PBEsol run on monoclinic trivanadium tetrasulfide (space group No. 12) (remark: not the ground state) finished: net magnetization = 0.25 μB/atom
r²SCAN run on rhombohedral Ni3Se2 (space group R32), (0001) surface, 19.0 Å film finished: surface formation energy = 1.31 J/m²
BEEF-vdW run on hexagonal Y3AgAl3Ge2 (space group No. 189) finished: N(E) within ~0.2 eV of EF = 0.443 states/eV per atom
HSE06 run on hexagonal ScZrSi (space group No. 189) finished: N(E) within ~0.4 eV of EF = 0.767 states/eV per atom
r2SCAN+SOC run on cubic MgTiIrRh (space group No. 216), neutral iridium vacancy (V(Ir)), 32-atom supercell, referenced to the pure elements (remark: doubtful: it includes the strain energy of another functional's geometry) finished: E_f = 2.86 eV
PET-OMat-S (machine-learned potential) run on Sc2Ni6B (space group Fm-3m) finished: atomic volume = 12.0 Å3/atom
PBEsol run on orthorhombic TiTaRuCo (space group No. 47), tungsten-on-tantalum substitution (W(Ta)), 1-in-8 replacement finished: N(E) within ~0.4 eV of EF = 0.869 states/eV per atom, spin polarization around the Fermi energy = 8.87 %, total spin magnetic moment of the cell = 12.56 μB, maximum local spin moment = 1.290 μB
AM05 run on In5AlP5As (space group Pm) finished: calculated max. energy gap near EF = 0.810 eV, calculated ε(lowest unoccupied) − ε(highest occupied) = 0.810 eV
r²SCAN run on tetragonal HfPd5Al (space group No. 123) (remark: doubtful) finished: N(E) within ~0.4 eV of EF = 0.184 states/eV per atom
PBEsol run on TaNbC2 (space group R3m), S substituting for C (site 5 of 8), 4.17% S finished: N(E) within ~0.4 eV of EF = 0.344 states/eV per atom
r²SCAN run on orthorhombic Mo3WSi4Ge4 (space group No. 71) finished: average nearest-neighbor distance around W (CN = 10) = 2.658 Å
HSE06 run on hexagonal Nb4B2SnGe (11-20) (space group No. 187), 6.5 Å thin film (remark: doubtful: it includes the strain energy of another functional's geometry) finished: surface formation energy = 2.65 J/m²
rev-vdW-DF2 run on trigonal TiSn2S6 (space group No. 162), two-dimensional (2D) nanosheet, 2 ML finished: energy of cleavage = 0.25 J/m²
r2SCAN+SOC run on monoclinic La2PdIn2 (001) (space group No. 12), 11.3 Å thin film (remark: doubtful: it includes the strain energy of another functional's geometry) finished: surface formation energy = 0.80 J/m²
r2SCAN+rVV10 run on tetragonal Mg4NiCu (101) (space group No. 124), 6.0 Å thin film finished: N(E) within ~0.2 eV of EF = 0.551 states/eV per atom
optB88-vdW run on tetragonal Ir4Rh (110) (space group No. 87), 4.3 Å thin film (remark: doubtful: it includes the strain energy of another functional's geometry) finished: surface formation energy = 3.39 J/m²
PBEsol run on CaMg5Sc4 (space group P4/mmm), neutral Mg vacancy (site 3 of 3), 40-atom cell finished: N(E) within ~0.4 eV of EF = 1.139 states/eV per atom
PBEsol run on MnNi6Ga (space group P-6m2) finished: atomic volume = 10.9 Å3/atom
PBEsol run on tetragonal CrIr2Rh (100) (space group No. 139), 7.5 Å thin film finished: N(E) within ~0.2 eV of EF = 1.167 states/eV per atom, spin polarization around the Fermi energy = 20.05 %, maximum local spin moment = 2.169 μB
PBEsol run on PuO (space group R-3m), neutral Pu interstitial, 28-atom cell finished: total spin magnetic moment of the cell = 0.233 μB, maximum local spin moment = 4.322 μB
WC run on Ti2Ag5 (space group I4/mmm), (110) surface, 6.1 Å film (remark: doubtful: it includes the strain energy of another functional's geometry) finished: surface formation energy = 1.64 J/m²
r²SCAN run on Ti2V4W3 (space group P-3m1), (0001) surface, 8.0 Å film finished: N(E) within ~0.2 eV of EF = 1.220 states/eV per atom
optB86b-vdW run on tetragonal CrMnAl2 (110) (space group No. 99), 6.1 Å thin film finished: N(E) within ~0.2 eV of EF = 0.366 states/eV per atom
PET-OMat-S (machine-learned potential) run on tetragonal ScRuIn (space group No. 107) finished: minimum optical phonon frequency ω_min at the Γ point (imaginary modes negative) = 135.3 cm⁻¹